DFT results

r²SCAN gives an O atom (bonded to 1 In and 2 Ga; 3.45 Å from the defect) at interstitial H (charge +1; as a hydroxyl; nearest metals Ga at 2.4 Å, Ga at 2.6 Å, Ga at 2.9 Å, Ga at 2.9 Å and In at 3.1 Å) in amorphous In-Ga oxide (In:Ga = 1:5) (remark: such values missed their lab check; a learned potential made the glass; includes a lasting rearrangement of the glass) a ¹⁷O QCC (C_Q) of 5.73 MHz and a η_Q of 0.24. r²SCAN predicts that an O atom (bonded to 2 In and 2 Ga; 2.92 Å from the defect) at interstitial H (charge -1; as H on metal; nearest metals In at 1.9 Å, Ga at 1.9 Å, Zn at 2.6 Å, Ga at 2.8 Å and Zn at 3.1 Å) in amorphous 1:4:1 indium-gallium-zinc oxide (remark: such values missed their lab check; a learned potential made the glass; usually not the lowest form at this charge; includes a lasting rearrangement of the glass) has a ¹⁷O QCC (C_Q) of -3.13 MHz and a η_Q of 0.52. r²SCAN gives an O atom (bonded to 2 Ga; to 1 In and 2 Ga without the defect; 3.29 Å from the defect) at an O vacancy (charge +2; the missing O was bonded to 1 In and 2 Ga; nearest metals Ga at 2.2 Å, In at 2.2 Å, Ga at 2.8 Å, Zn at 3.0 Å and In at 3.1 Å) in amorphous 2:3:1 indium-gallium-zinc oxide (remark: such values missed their lab check; a learned potential made the glass) a ¹⁷O QCC (C_Q) of 5.43 MHz and a η_Q of 0.39. r²SCAN predicts that an O atom (bonded to 2 In and 1 Ga; 3.28 Å from the defect) at an O vacancy (charge 0; the missing O was bonded to 1 In and 2 Ga; nearest metals In at 1.5 Å, Ga at 1.9 Å, In at 3.2 Å, Ga at 3.2 Å and Ga at 3.4 Å) in amorphous indium gallium oxide with an atomic In:Ga ratio of 2:1 (remark: such values missed their lab check; a learned potential made the glass; includes a lasting rearrangement of the glass) has a ¹⁷O QCC (C_Q) of 5.21 MHz and a η_Q of 0.14. LAK on r2SCAN geometries gives an O atom (bonded to 3 Ga; 3.07 Å from the defect) at an O vacancy (charge 0; the missing O was bonded to 3 Ga; nearest metals Ga at 1.5 Å, Ga at 1.6 Å, Ga at 2.1 Å, Ga at 3.2 Å and Ga at 3.4 Å) in amorphous Ga2O3 (remark: such values missed their lab check; a learned potential made the glass) a ¹⁷O QCC (C_Q) of 5.03 MHz. r²SCAN predicts that an O atom (of a hydroxyl; neighbours Ga at 2.02 Å (which has 5 O), In at 2.16 Å (5 O), In at 2.27 Å (6 O); H at 0.996 Å; 1.0 Å from the defect) at an O vacancy holding two H (charge +2; as one H on metal and a hydroxyl; the missing O was bonded to 2 In, 1 Ga and 1 Zn; nearest metals Zn at 1.8 Å, Ga at 1.9 Å, In at 2.8 Å, In at 2.8 Å and In at 3.2 Å) in amorphous 3:2:1 indium-gallium-zinc oxide (remark: such values missed their lab check; a learned potential made the glass) has a ¹⁷O QCC (C_Q) of -4.54 MHz and a η_Q of 0.62. LAK on r2SCAN geometries gives an O atom (bonded to 2 Ga and 1 Zn; 2.77 Å from the defect) at an O vacancy holding one H (charge +1; as H on metal; the missing O was bonded to 2 Ga and 1 Zn; nearest metals Ga at 1.7 Å, Zn at 2.0 Å, Ga at 2.5 Å, Ga at 2.8 Å and Ga at 3.2 Å) in amorphous Ga-Zn oxide (Ga:Zn = 5:1) (remark: such values missed their lab check; a learned potential made the glass) a ¹⁷O QCC (C_Q) of 5.28 MHz. HSE06 on r2SCAN geometries gives an O atom (bonded to 2 Ga and 1 Zn; to 2 Ga and 2 Zn without the defect; 3.47 Å from the defect) at interstitial H (charge +1; as a hydroxyl; nearest metals Ga at 2.4 Å, Zn at 2.6 Å, Zn at 2.9 Å, Ga at 3.2 Å and Zn at 3.2 Å) in amorphous Ga-Zn oxide (Ga:Zn = 1:1) (remark: such values missed their lab check; a learned potential made the glass; includes a lasting rearrangement of the glass) a ¹⁷O QCC (C_Q) of 5.02 MHz.